Task: estimate the HSE06 result for K2Li4LaAcAs4 (C2/m, #12).
Answer: ΔE_mix vs. P-3m1 KLi2AcAs2 and P-3m1 KLi2LaAs2 3.018 meV per atom